Computed values

According to DFT-HSE06, a neutral native scandium interstitial (Sc_i) in rhombohedral MgSc2MoO6 (magnesium scandium molybdenum oxide) [R3] (40-site supercell) has a theoretical widest gap near the Fermi level of 1.707 eV, a theoretical gap between filled and empty levels of 0.585 eV, a net spin moment of the cell of 9 μB and a largest spin moment on one atom of 1.821 μB. According to DFT-HSE06, a (110) film of Hf2Au3 (about 7 Å thick) has a density of states within about 0.2 eV of the Fermi level of 0.553 states/eV per atom. According to GW (G0W0 from HSE06), tellurium substituting for selenium (Te_Se) (next to 3 Hf) in trigonal Hf2ZrS4Se2 [P3m1] (on 1 of 8 sublattice sites) has a theoretical widest gap near the Fermi level of 1.058 eV and a theoretical gap between filled and empty levels of 1.058 eV. According to PET-MAD-S 1.6 (machine-learned potential), the (110) surface of MgZr2Mo [P4/mmm] (4.8 Å film) has a surface energy of 1.60 J/m2. At the DFT-HSE06 level, Sr2ScAgTe4 [P2/m] shows a density of 5.491 g/cm³, a mean distance to the nearest neighbour of 3.066 Å, a lattice constant a of 7.692 Å, a lattice constant b of 4.468 Å, a lattice constant c of 7.836 Å and a β of the conventional cell of 109.7 °. According to MS-B86bl, hexagonal Nb3Ti3Ge2Si [P-62m] (remark: doubtful: it includes the strain energy of another functional's geometry) has an energy of formation of -0.64 eV/atom. According to DFT-r2SCAN, phosphorus substituting for carbon (P_C) in a sheet of Nb2CSe2 (on 1 of 9 sublattice sites) has a work function of 5.15 eV. At the rev-vdW-DF2 level, the (101) surface of ThCr2Si2-type BaRu2As2 [I4/mmm] (7.8 Å film) shows a density of states within about 0.2 eV of the Fermi level of 1.016 states/eV per atom. According to r²SCAN+D3(BJ), the (100) surface of K2CdCl4 [C2/m] (22.9 Å film) has an electron affinity of 2.01 eV. At the DFT-r2SCAN level, a neutral Ga vacancy (site 2 of 5) in Ga5N3P2 [R3m] (30-atom cell, from the pure elements) shows a defect formation energy of 5.11 eV. According to SevenNet-0 (machine-learned potential), iron substituting for cobalt (Fe_Co) (next to 4 Co, 4 Ru and 4 Ta) in tetragonal intermetallic Ta2Ru3Co3 [P-4m2] (on 1 of 12 sublattice sites) has a substitution energy of 0.11 eV. According to PET-OMAD-S (machine-learned potential), the (001) surface of TiPt [Pnma] (5.4 Å film) has a surface energy of 2.03 J/m2. At the GAM level, oxygen substituting for nitrogen (O_N) (next to 1 Ge and 3 Si) in rhombohedral ordered Sn0.5GeSi1.5N4 [R-3m] (on 1 of 16 sublattice sites) (remark: doubtful: it includes the strain energy of another functional's geometry) shows a substitution energy of -1.80 eV. According to r²SCAN+SOC, the (100) facet of orthorhombic Hf2TaMoSi2 (hafnium tantalum molybdenum silicide) [Pmn2_1] (7.0 Å thick film) has a density of states within about 0.2 eV of the Fermi level of 0.584 states/eV per atom. At the DFT-r2SCAN level, BaNi2Ga2 [I4/mmm] shows a lattice constant a of 4.169 Å, a lattice constant c of 11.20 Å, a density of 6.725 g/cm³, a mean distance to the nearest neighbour of 2.612 Å and a shortest distance between two atoms of 2.433 Å. At the DFT-r2SCAN level, zirconium substituting for zinc (Zr_Zn) in LiNbO3-type zinc metatitanate (on 1 of 8 sublattice sites) shows a lattice constant a of 5.131 Å, a lattice constant c of 13.77 Å, a mean distance from the doped site to its 6 nearest neighbours of 2.113 Å and a change in volume per atom of 1.628 %.